First-principles data

C2ZnN2 (space group I-42d, No. 122), lattice parameters set to C2HgN2 values by RS-DDH -> theoretical bandgap 9.79 eV
indium silver antimonide (In2AgSb) (space group Amm2, No. 38) by HSE12s -> theoretical bandgap 0.00 eV